Computed values

Compound & Space group & Method & Result \\
\hline
PbHg$_{2}$SnO$_{5}$ & P3m1 & revPBE+D3(BJ) & V/N 15.9 Å3/atom \\
Zr$_{3}$V$_{2}$CN$_{4}$ & R$\bar{3}$m & PET-OMat-S (machine-learned potential) & Voigt–Reuss–Hill shear modulus 132.5 GPa; Young's modulus E in the Hill approximation 335.0 GPa; elastic stiffness coefficient c$_{11}$ 401.9 GPa; elastic stiffness coefficient c$_{12}$ 150.2 GPa; elastic stiffness coefficient c$_{13}$ 152.5 GPa; elastic stiffness coefficient c$_{33}$ 415.2 GPa \\